Calculated properties

amorphous In-Ga-Zn oxide (In:Ga:Zn = 1:2:1), O atom (of those within 4 Å) whose 1s level changes most at an O vacancy (charge 0) by r²SCAN with a full core hole (remark: such values missed their lab check; a learned potential made the glass; some sites include a lasting rearrangement of the glass) => O K-edge NEXAFS centroid shift scatter (1σ, N = 32 sites) 0.20 eV, average shift in the center of gravity of the O K-edge absorption relative to the same atom without the defect (7 sites with 2 Ga and 1 Zn nearest neighbors) -0.06 eV, average shift in the center of gravity of the O K-edge absorption relative to the same atom without the defect (3 sites with 2 In and 1 Ga nearest neighbors) -0.02 eV, average shift in the center of gravity of the O K-edge absorption relative to the same atom without the defect (4 sites with 1 In and 2 Ga nearest neighbors) -0.05 eV, O K-edge NEXAFS centroid shift from the defect-free reference at the same atom, averaged over 9 sites with 1 In, 1 Ga and 1 Zn nearest neighbors 0.14 eV, O K-edge NEXAFS centroid shift from the defect-free reference at the same atom, averaged over 3 sites with 1 In, 1 Ga and 2 Zn nearest neighbors -0.24 eV